{"formula": "MnAlF₅ (manganese aluminum fluoride)", "sg": "No. 63", "case": "Ga-on-Al substitution, substitution level 1/6", "xc": "r2SCAN+rVV10", "energy of substitution [eV]": 4.0}
{"formula": "intermetallic VW₅Mo₆", "sg": "No. 71", "xc": "PBEsol", "N(E) within ~0.4 eV of E_F [states/eV per atom]": 0.506}
{"formula": "Ga₂In₃As₄Sb", "sg": "No. 160", "case": "(112̄0) surface plane, 8.5-Å-thick slab", "xc": "HSE06", "electron affinity [eV]": 3.7}
{"formula": "Li₂TaNbO₆ (lithium tantalum niobium oxide)", "sg": "No. 25", "case": "neutral O vacancy (next to 2 Li and 2 Nb), relative to the pure elements, supercell of 40 atoms", "xc": "r2SCAN", "E_form [eV]": 6.0}